Calculated properties

crystal, symmetry, method, result
Ag3RuCl8, C222, r²SCAN+rVV10, nearest neighbours (Ru–Cl) 2.33 Å; nearest neighbours (Ag–Cl) 2.49 Å
triclinic C18H16CoN6O2S2, P-1, r²SCAN+rVV10, nearest neighbours (C–H) 1.08 Å; nearest neighbours (C–N) 1.18 Å; nearest neighbours (C–O) 1.25 Å; nearest neighbours (C–C) 1.38 Å; nearest neighbours (C–S) 1.61 Å; nearest neighbours (Co–N) 2.00 Å
orthorhombic Au4 Zr1, Pnma, r²SCAN, nearest neighbours (Au–Au) 2.82 Å; nearest neighbours (Zr–Au) 2.88 Å
orthorhombic C3H7N2NaO5, P2_12_12_1, r²SCAN+rVV10, nearest neighbours (N–H) 1.03 Å; nearest neighbours (C–H) 1.09 Å; nearest neighbours (O–N) 1.25 Å; nearest neighbours (C–O) 1.26 Å; nearest neighbours (Na–O) 2.35 Å
Cs4USe5, I4, r²SCAN+rVV10, nearest neighbours (U–Se) 2.62 Å; nearest neighbours (Cs–Se) 3.49 Å
tetragonal Au4 Mn1 Zr1, P4/mmm, r²SCAN, nearest neighbours (Au–Au) 2.78 Å; nearest neighbours (Mn–Au) 2.84 Å; nearest neighbours (Zr–Au) 2.90 Å
MnTi3S6, P-31c, r²SCAN, nearest neighbours (Ti–S) 2.43 Å; nearest neighbours (Mn–S) 2.51 Å
tetragonal B1 Cu2 Ni1 S4, I-4, r²SCAN, nearest neighbours (B–S) 1.93 Å; nearest neighbours (Ni–S) 2.21 Å; nearest neighbours (Cu–S) 2.25 Å
orthorhombic As1 K2 Li1 S4, Fddd, r²SCAN+rVV10, nearest neighbours (As–S) 2.17 Å; nearest neighbours (Li–S) 2.39 Å; nearest neighbours (K–S) 3.30 Å
rhombohedral Cl8 Na3 Sn1 Tl3, R-3m, r²SCAN+rVV10, nearest neighbours (Na–Cl) 2.81 Å; nearest neighbours (Sn–Cl) 2.85 Å; nearest neighbours (Tl–Cl) 3.18 Å
orthorhombic Cu3 La3 Ni2, Cmcm, r²SCAN, nearest neighbours (Ni–Cu) 2.44 Å; nearest neighbours (La–Ni) 2.94 Å; nearest neighbours (La–Cu) 2.98 Å
cubic Ag1 Ba1 Ge1 Sr1, F-43m, r²SCAN, nearest neighbours (Ba–Ag) 3.43 Å; nearest neighbours (Sr–Ag) 3.43 Å; nearest neighbours (Sr–Ge) 3.43 Å
triclinic Na8 O14 Ti5, P-1, r²SCAN, nearest neighbours (Ti–O) 1.73 Å; nearest neighbours (Na–O) 2.25 Å
orthorhombic Cu1 Fr1 O2, Cmcm, r²SCAN, nearest neighbours (Cu–O) 1.82 Å; nearest neighbours (Fr–O) 3.01 Å
orthorhombic C3H9Cl3MnN2O2, Pca2_1, r²SCAN+U+rVV10, nearest neighbours (H–O) 0.98 Å; nearest neighbours (N–H) 1.02 Å; nearest neighbours (H–C) 1.08 Å; nearest neighbours (H–Cl) 2.13 Å; nearest neighbours (Mn–O) 2.19 Å
orthorhombic Au1 Ba3 Sr3 Zn2, Imm2, r²SCAN, nearest neighbours (Sr–Zn) 3.33 Å; nearest neighbours (Sr–Au) 3.40 Å; nearest neighbours (Ba–Au) 3.47 Å